Simulation summary

Within SevenNet-0+D3(BJ) (machine-learned potential), Y4Zr3O12 in R-3 (remark: without LO-TO splitting) is found to have an ω$_{max}$(Γ) of 716 cm⁻¹.

the magnesium silver phosphide MgAgP in No. 216 was studied in GGA-PBEsol (remark: without LO-TO splitting), where its ω$_{max}$(Γ) equals 272 cm⁻¹.